First-principles data

Q: What does r2SCAN give for an H atom (neighbours Zn at 1.63 Å (which has 3 O), Zn at 1.69 Å (3 O); nearest O at 2.29 and 2.58 Å) at an O vacancy holding one H (charge -1; as H on metal; the missing O was bonded to 4 Zn; nearest metals Zn at 1.6 Å, Zn at 1.8 Å, Zn at 1.9 Å, Zn at 2.1 Å and Zn at 2.9 Å) in amorphous Ga-Zn oxide (Ga:Zn = 1:2) (remark: such values missed their lab check, which had only other elements; a learned potential made the glass; it may ionize in a larger cell; metals trap two of the electrons, and in HSE06 such forms are almost never as stable as charge +1)?
A: The quadrupole coupling C_Q of ²H is -0.050 MHz and the field-gradient asymmetry η is 0.79.

Q: What does PBE0-D3(BJ) give for gaseous CoCl2(thf) (thf: tetrahydrofuran)?
A: The Co-Cl distance (centre to ligand) is 2.145 Å, the Co-O distance (centre to ligand) is 2.006 Å, the intrinsic atomic orbital charge on the central Co is 1.22 e and the Bader charge on the central Co is 1.22 e.

Task: estimate the r2SCAN+rVV10//rev-vdW-DF2 result for C2H2* → 2 CH* on Hf/N-terminated HfN(100) (remark: the same calculation in rev-vdW-DF2 missed its lab check; the program warned about an electronic state).
Answer: activation barrier from the adsorbed reactant 2.61 eV and energy of the transition state relative to the gas-phase reactant 0.36 eV

Q: What does DD-PBE0 give for interstitial O in amorphous In-Ga-Zn oxide (In:Ga:Zn = 1:4:1) (at a site where it rests at charge 0 as a peroxide ion, with O bonded to In at 2.19 Å, In at 2.19 Å, and O bonded to Ga at 1.87 Å, In at 2.27 Å) (remark: a learned potential made the glass; not checked against measurements, and a related check on crystals missed; a single hole may be bound too weakly; one site in one model; includes a lasting rearrangement of the glass; a lower form of another sort isn't counted)?
A: The effective correlation energy U is -0.82 eV.

Task: estimate the ωB97X-D3(BJ) result for gaseous Ru(dmae)⁺ (triplet, cation of: (2-dimethylaminoethoxo)ruthenium).
Answer: zero-point energy 4.004 eV

Task: estimate the r2SCAN+rVV10//rev-vdW-DF2 result for the decomposition SiH3CH2CHCH2* → SiH2CH2CHCH2* + H* over Ni-terminated δ-Ni2Si(100), indexed with b < a < c (remark: not checked against measurements).
Answer: reaction energy (each species adsorbed separately) -0.28 eV

Q: What does r2SCAN+rVV10 give for Ga- and Nb-codoped o-ZrO2 (Pca2₁), Ga at 3.12% and Nb at 3.12% of the cation sublattice (fully relaxed, single Zr30GaNbO64 SQS)?
A: The effective coordination number of O is 3.3 and the mean bond length of O is 2.134 Å.

Q: What does rev-vdW-DF2//r2SCAN+rVV10 give for the etch step *ZnCl + HCl(g) → *ZnCl-Cl + H (on 1 O) (HCl splitting its H-Cl bond; once the site has reacted with 1 HCl) on bare a-InGaZnO4 (at a site with one Zn that starts bonded to O at 1.96, O at 1.97, O at 2.05 and Cl at 2.30 Å, 1.16 nm² cell) (remark: not checked against measurements; one patch of a glass that a learned potential made; the reference surface relaxed to a lower form)?
A: The adsorption energy before reaction (negative if bound) is -0.46 eV and the reaction energy (from the separated reactants to the product) is -0.78 eV.

Q: What does r2SCAN+rVV10 give for the reaction O-H* + Mo(NtBu)2(NMe2)2 → O-Mo(NtBu)2(NMe2)* + HNMe2 (Mo(NtBu)2(NMe2)2 = bis(tert-butylimido)bis(dimethylamido)molybdenum) on hydroxylated m-ZrO2(-111) with 4.5 bridging OH/nm² (lateral cell area: 1.33 nm²) (remark: this method missed its lab check on barriers; a lower path may exist; includes a rearrangement of the surface)?
A: The activation barrier (from the adsorbed state) is 0.65 eV.

Q: What does transition-state theory with Eckart tunneling on PBE0-D3(BJ)//ωB97X-D3(BJ) give for the gas-phase reaction Hf(CH3)2Cp2 + SiF(OSiH3)3 → Hf(CH3)Cp2F + Si(CH3)(OSiH3)3 (second reactant: a molecular model of a fluoride; surface modeled: silica) (remark: not checked against measurements)?
A: The log10 of the rate constant in cm³ molecule⁻¹ s⁻¹ (100 °C, high-pressure limit) is -29.4, the log10 of the rate constant in cm³ molecule⁻¹ s⁻¹ (200 °C, high-pressure limit) is -26.9, the log10 of the rate constant in cm³ molecule⁻¹ s⁻¹ (300 °C, high-pressure limit) is -25.2 and the log10 of the rate constant in cm³ molecule⁻¹ s⁻¹ (400 °C, high-pressure limit) is -24.0.

Q: What does PBEsol on rescaled r2SCAN geometries give for a free-standing (100) nanofilm (thickness 0.51 nm) of NiSi (space group Pnma, #62) (8-atomic-layer slab, Si-terminated on both sides, unrelaxed spacing of 0.87 Å to the subsurface Ni layer)?
A: The density of states at the Fermi level is 0.664 states/(eV atom).

Task: estimate the scalar-relativistic r2SCAN result for the Ar–Rh pair (neutral atoms, isolated) (putative electronic ground state).
Answer: highest occupied orbital energy (1.2 Å apart) -5.31 eV, highest occupied orbital energy (1.3 Å apart) -5.16 eV, highest occupied orbital energy (1.4 Å apart) -5.07 eV, highest occupied orbital energy (1.5 Å apart) -4.99 eV, highest occupied orbital energy (1.6 Å apart) -4.82 eV and highest occupied orbital energy (1.8 Å apart) -4.51 eV

Q: What does rev-vdW-DF2 give for TaH2 (space group Fm-3m, #225) (remark: not checked against measurements)?
A: The harmonic enthalpy of formation at 298 K (from solid Ta and H2 gas at 1 bar) is -0.069 eV/atom.

Q: What does HSE06 on r2SCAN geometries give for cleavage along the (11-20) plane of Si3N4 (space group P63/m, #176) (β-Si3N4 type, cleavage through an atomic plane, leaving some of its atoms on each face, N termination on both faces) (remark: not checked against measurements)?
A: The relaxed work of separation (both faces together, in the 1×1 cell) is 4.20 J/m².

Q: What does r2SCAN with semicore states give for a Ga atom (bonded to 5 O at 1.85 to 2.15 Å) (the higher in coupling of 2 such) in Ga2O3 in the amorphous phase (no defects, quench #2) (remark: such values missed their lab check; a learned potential made the glass)?
A: The quadrupole coupling C_Q of ⁷¹Ga is -11.8 MHz.

Q: What does r2SCAN give for C on Si's site next to interstitial O in 4H-SiC (space group P63mc) (4H polytype, charge 0, C1 symmetry, local vibrational mode: the 6th highest of 6, in a phonon gap) (remark: its lab check passed, but had no case like this)?
A: The harmonic wavenumber is 658 cm-1 and the harmonic wavenumber (¹³C in place of ¹²C at the defect's C) is 656 cm-1.